| Compound | Symmetry | Functional | Remark | Result |
|---|---|---|---|---|
| V2Ni3Rh3 | Pmmm | r2SCAN | - | mean spins by Hirshfeld partitioning (V) 0.65 μB |
| Sc8MnAl2 | Immm | r2SCAN | - | mean spins by Hirshfeld partitioning (Mn) 3.03 μB |
| TaNb14Fe | P4/mmm | r2SCAN | - | mean spins by Hirshfeld partitioning (Fe) 2.28 μB |
| siegenite (Ni2CoS4) | - | r2SCAN | - | mean spins by Hirshfeld partitioning (Co) 1.94 μB |
| Nb6FeCo | Pm-3 | r2SCAN | - | mean spins by Hirshfeld partitioning (Co) 1.33 μB; mean spins by Hirshfeld partitioning (Fe) 2.39 μB |
| Sc12Co6Sb | Im-3 | r2SCAN | - | mean spins by Hirshfeld partitioning (Co) 0.62 μB |
| Ti5VZn2 | I4/mmm | r2SCAN | - | mean spins by Hirshfeld partitioning (V) 1.67 μB |
| Mo5Cr | Cmmm | r2SCAN | - | mean spins by Hirshfeld partitioning (Cr) 1.34 μB |
| MgTi2Co2 | P4/mbm | r2SCAN | The state that began with all its spins parallel has lost its moments, and lies 5.1 meV per spin above this order in r2SCAN, which is far less than parallel spins do in the model. So its spins don't follow the model, and none of these values can be relied on | mean spins by Hirshfeld partitioning (Co) 0.67 μB |
| Ti5MnFe4 | P4/mmm | r2SCAN | - | mean spins by Hirshfeld partitioning (Mn) 1.03 μB |
| Mo2CoRu | I4/mmm | r2SCAN | - | mean spins by Hirshfeld partitioning (Co) 1.09 μB |
| Ti3Mn2Au | P4/mmm | r2SCAN | - | mean spins by Hirshfeld partitioning (Mn) 2.52 μB |